Q: What does DFT (r2SCAN) give for interstitial C near the SiO2/4H-SiC interfaces on both polar faces (2.4 Å into the 4H-SiC from interface 2, the C face, (000-1), of 4H-SiC against SiO2, bonded to 2 C at charge +2, bonded to 2 C + 2 Si at charge -2) (remark: one site in one model; one charge is only metastable; the same calculation in HSE06 missed its lab check)?
A: The -1/-2 CTL referenced to the 4H-SiC VBM is 2.86 eV.

Q: What does hybrid DFT (HSE06) give for O vacancy with added H near the amorphous SiO2/amorphous InGaZnO4 interface (distance from interface 2 into the amorphous InGaZnO4: 0.7 Å) (remark: one site in one model)?
A: The net spin magnetic moment in charge state +1 is 0.00 Bohr magnetons, the H–Si bond length, the shortest bond of the H atom, in charge state +1 is 1.606 angstrom and the intrinsic atomic orbital charge, H atom, q = +1 is -0.25 e.

Q: What does DFT (LDA) give for La-doped layered hexagonal AlN (8.33% of cation sites, layers held flat) (film constrained in plane to the (0001) net of the wurtzite phase, equibiaxial strain -2%, alloy modeled by one Al44La4N48 SQS) (remark: not checked against measurements)?
A: The lattice constant a is 3.098 angstrom and the c-axis length is 5.092 angstrom.

Task: estimate the LAK + Boltzmann transport with a constant mean free path result for Pd2Zn (Pnma) (r2SCAN structure, axes b < a < c) (remark: not checked against measurements).
Answer: orbital contribution to the transverse MR ratio (3-axis avg., B·λ = 100 T·nm) 2.8 %, orbital contribution to the transverse MR ratio (3-axis avg., B·λ = 1000 T·nm) 50 %, orbital contribution to the longitudinal magnetoresistance at Bλ = 100 T nm, averaged over x, y and z 0.86 % and orbital contribution to the longitudinal magnetoresistance at Bλ = 1000 T nm, averaged over x, y and z 13 %